| crystal | space group | method | E_form [eV atom⁻¹] |
|---|---|---|---|
| CuInO(AsO4) | Pnnm | r2SCAN+rVV10 | -1.36 |
| K3TaSe5 | P2_1 | rev-vdW-DF2 | -0.97 |